Calculated properties

## Zr3Co2Ga3 (space group P-62m)
DFT-r2SCAN results
D(E) averaged from about 0.2 eV below to about 0.2 eV above E_F: 0.521 states/eV per atom

## cubic HfSi (space group Fm3̄m)
rSCAN results
D(E) averaged from about 0.2 eV below to about 0.2 eV above E_F: 0.244 states/eV per atom
mean Fermi speed: 4.702 10⁵ m/s

## trigonal HfZrTaS₆ (space group P3m1), lattice fixed to that of HfZrTaSe₆
DFT-r2SCAN results
D(E) averaged from about 0.2 eV below to about 0.2 eV above E_F: 0.287 states/eV per atom

## Ru
LDA (VWN) results
D(E) averaged from about 0.2 eV below to about 0.2 eV above E_F: 0.790 states/eV per atom
mean Fermi speed: 6.807 10⁵ m/s